Computed values

[DFT-r2SCAN] Sc2TiAlC (P4/mmm): ρ × λ parallel to the c axis = 18.03 10⁻¹⁶ Ω m²
[LDA+SOC] Al1 Zn3 (R-3m, No. 166): theoretical VBM–CBM gap = 0.0 eV